Calculated properties

- rhombohedral BN, 2D sheet, layer count 2: rev-vdW-DF2 (remark: doubtful) conduction band minimum below the vacuum level 1.65 eV [measured: BN (cubic, F-43m): electron affinity = -0.3 eV]
- rhombohedral SSb₂SeTe [R3m], 2D sheet, layer count 2: PBE+D3(BJ) (remark: doubtful) conduction band minimum below the vacuum level 5.14 eV